DFT results

an isolated Ru adatom on Ru(0001) with 0.25 ML of Pb substituted into the surface layer was studied in r²SCAN+rVV10 (remark: not checked against measurements; the adatom is metastable, as it's lower once it enters or rearranges the surface; the program warned about an electronic state; the slab's magnetism may be an artefact; the added element's arrangement is assumed), where its hopping barrier along the easiest diffusion direction equals 0.978 eV and its E_a for exchange with a surface atom equals 1.253 eV.